Computed values

Calculations on SnGe (F-43m) with r²SCAN yield a density ρ of 5.52 g cm⁻³, an energy relative to competing phases of 30 meV per atom, an atomisation energy per atom of 3.54 eV/atom and a DOS at the Fermi level of 0.00 per eV per atom.